| formula | system | functional | remark | ¹¹⁵In HFC tensor principal value closest to zero [MHz] | indium-115 hyperfine tensor eigenvalue with the second-largest absolute value [MHz] | largest-magnitude principal value of the ¹¹⁵In hyperfine tensor [MHz] |
|---|---|---|---|---|---|---|
| bixbyite In2O3 | H_{i}-N_{O} pair, charge +1, spin 1/2, about C1 symmetry, nucleus: In with 5 O at 2.15 to 2.23 Å and 1 N at 2.19 Å, 2.19 Å from the atom with the most spin | DFT-HSE06 | this charge is never the stable one; the isotropic part lacks core polarization | -162 | -163 | -165 |